Q: What does rev-vdW-DF2 give for Se-site Ge in free-standing 1T-PtSe2 single layer (remark: such values missed their lab check)?
A: The (0/+1) charge transition level above the VBM is -0.11 eV, the (0/+1) charge transition level below the CBM is 1.41 eV, the (+1/0) charge transition level relative to the vacuum level is -5.97 eV, the (-1/0) charge transition level above the VBM is 1.20 eV, the (-1/0) charge transition level below the CBM is 0.10 eV and the (0/-1) charge transition level relative to the vacuum level is -4.66 eV.

Q: What does DD-RSH-CAM give for a tantalum atom occupying a barium lattice site in tetragonal perovskite barium metatitanate (remark: the perfect host is probably unstable at 0 K; spin-orbit coupling matters here, and is left out; less sure for a partly filled d or f shell)?
A: The (+2/+3) charge transition level above the VBM is 3.36 eV and the (+2/+3) charge transition level below the CBM is 0.99 eV.

Task: estimate the dielectric-dependent range-separated hybrid r2SCAN result for hydrogen adatom on a single layer of SnO in vacuum, with no substrate (remark: such values missed their lab check).
Answer: (-1/+1) charge transition level above the VBM 2.90 eV, (-1/+1) charge transition level below the CBM 2.72 eV and (+1/-1) charge transition level relative to the vacuum level -4.15 eV

Q: What does HSE06 + a hydrogenic model with r2SCAN's band mass give for interstitial silicon in rutile titanium(IV) oxide (remark: a lower state may be missing; the host's gap is unsure; this method missed its lab check)?
A: The (+3/+4) charge transition level above the VBM is 3.39 eV and the (+3/+4) charge transition level below the CBM is 0.02 eV.

Q: What does r2SCAN+rVV10 give for substitutional Hf on the Mo site in freestanding 2H-MoTe2 monolayer (remark: such values missed their lab check)?
A: The (-2/-1) charge transition level above the VBM is 1.11 eV, the (-2/-1) charge transition level below the CBM is 0.06 eV and the (-1/-2) charge transition level relative to the vacuum level is -3.96 eV.

Q: What does r2SCAN+rVV10 with spin–orbit coupling give for an adatom of H on free-standing monolayer MoS2 (2H) under 2% biaxial tension (remark: such values missed their lab check)?
A: The (0/+1) charge transition level above the VBM is 0.83 eV, the (0/+1) charge transition level below the CBM is 0.45 eV, the (+1/0) charge transition level relative to the vacuum level is -5.18 eV, the (-1/0) charge transition level above the VBM is 1.62 eV, the (-1/0) charge transition level below the CBM is -0.33 eV and the (0/-1) charge transition level relative to the vacuum level is -4.39 eV.

Task: estimate the r2SCAN with HSE06 band edges + a hydrogenic model with r2SCAN's band mass result for interstitial gold in zinc-blende carborundum (remark: a lower state may be missing; spin-orbit coupling matters here, and is left out; less sure for a partly filled d or f shell).
Answer: (0/+1) charge transition level above the VBM 2.19 eV and (0/+1) charge transition level below the CBM 0.04 eV

Q: What does r2SCAN+rVV10 with HSE06 band edges give for interstitial boron in monoclinic diarsenic triselenide (No. 12) (remark: a charge may not be stable; a lower state may be missing; this method missed its lab check)?
A: The (+1/+3) charge transition level above the VBM is 0.24 eV, the (+1/+3) charge transition level below the CBM is 0.82 eV, the (-3/+1) charge transition level above the VBM is 0.84 eV and the (-3/+1) charge transition level below the CBM is 0.22 eV.

Task: estimate the HSE06 result for low-density amorphous InGaZnO4 (5.53 g/cm³) with one O atom replaced by N (on a threefold-coordinated O site with Zn (1.84, 1.87 Å) and In (2.11 Å) neighbors in the pristine host) (remark: a learned potential made the glass; not checked against measurements, and a related check on crystals missed; one site in one model; may include the glass's own relaxation).
Answer: (-1/+1) charge transition level above the VBM 1.92 eV

Q: What does r²SCAN give for N on O's site in amorphous In-Zn oxide (In:Zn = 1:5) (at an O site originally bonded to Zn at 1.94 Å, In at 2.09 Å, In at 2.25 Å) (remark: a learned potential made the glass; not checked against measurements, and a related check on crystals missed; one site in one model; may include the glass's own relaxation)?
A: The (-1/+1) charge transition level above the VBM is 0.85 eV.

Q: What does HSE06 give for the boron–oxygen complex (B_Si–O_N) in β-trisilicon tetranitride (No. 176) (most stable geometry for each charge state) (remark: the pair may not be bound; its two charges lie on unlike sites or axes; not checked against measurements)?
A: The (-2/0) charge transition level above the VBM is 5.07 eV, the pressure coefficient of the energy separation from the VBM up to the (0/-2) level is -2 meV/GPa and the pressure coefficient of the depth of the (0/-2) charge transition level below the conduction band edge is 16 meV/GPa.

Task: estimate the dielectric-dependent range-separated hybrid r2SCAN result for Pt on Mo's site in free-standing monolayer 2H-MoSe2 (remark: the defect holds the carrier little better than the perfect sheet does; a charge is only barely stable; such values missed their lab check).
Answer: (-2/-1) charge transition level above the VBM 2.42 eV, (-2/-1) charge transition level below the CBM 0.01 eV and (-1/-2) charge transition level relative to the vacuum level -3.56 eV

Q: What does HSE06 give for Si on Al's site in ScAl7N8 (Cm) (an ordered alloy, on the 4b site with 4 N neighbours at a mean 1.89 Å) (remark: a lower state may be missing; a charge may not be stable; the host's gap may be too narrow; this method missed its lab check)?
A: The (0/+1) charge transition level above the VBM is 5.16 eV, the (0/+1) charge transition level below the CBM is 0.22 eV, the (-1/0) charge transition level above the VBM is 5.24 eV and the (-1/0) charge transition level below the CBM is 0.14 eV.

Q: What does DD-RSH-CAM give for interstitial tantalum in zinc-blende GeSi (remark: a lower state may be missing; spin-orbit coupling matters here, and is left out; less sure for a partly filled d or f shell; a charge may not be stable; this method missed its lab check)?
A: The (+1/+2) charge transition level above the VBM is 0.12 eV and the (+1/+2) charge transition level below the CBM is 0.89 eV.

Task: estimate the r2SCAN+rVV10 result for substitutional Ta on the W site in freestanding 2H-WSe2 monolayer (remark: depends on the cell's size; such values missed their lab check).
Answer: (-1/0) charge transition level above the VBM 0.45 eV, (-1/0) charge transition level below the CBM 1.25 eV and (0/-1) charge transition level relative to the vacuum level -4.89 eV

Q: What does HSE06 give for Mo on Ge's site in α-quartz GeO2 (P3121) (remark: less sure for a partly filled d or f shell; the host's gap may be too narrow)?
A: The (+1/+2) charge transition level above the VBM is 2.70 eV, the (+1/+2) charge transition level below the CBM is 3.15 eV, the (0/+1) charge transition level above the VBM is 3.97 eV and the (0/+1) charge transition level below the CBM is 1.89 eV.